First-principles data

Calculations on tetragonal (P42/nmc) ZrO₂ doped with Ca on 3.12% of the cation sites, with compensating vacancies on 1.56% and uncompensated vacancies on 3.12% of the O sites (0 GPa, Zr₃₁CaO₆₁ quasirandom supercell, single configuration) with r2SCAN+rVV10 (remark: not checked against measurements) yield a mean optical permittivity of 5.50. Calculations on Ti-doped polar orthorhombic ZrO₂ (Pca2₁) with Ti on 18.8% of cation sites (0 GPa, Zr₂₆Ti₆O₆₄ quasirandom supercell, single configuration) with DFT-r2SCAN (remark: not checked against measurements) yield a mean optical permittivity of 5.27.